r²SCAN+rVV10 run on Ti(0001) with adsorbed TiCl₄ and no other surface species or termination layer, 0.84 intact molecules per nm² (remark: partly dissociated, with a bond stretched by over 18%; may include a change of the slab's magnetic state; the slab's magnetism is unchecked; the slab's magnetism is probably much exaggerated; at best metastable, as a reacted form is lower in r2SCAN+rVV10) finished: work function change upon adsorption = -0.38 eV, absolute Hirshfeld spin moment of the adsorbate = 1.99 μ_B
r²SCAN+rVV10 run on H2O adsorbed on bare Al(111), coverage 0.91 per nm², intact finished: work function change upon adsorption = -0.56 eV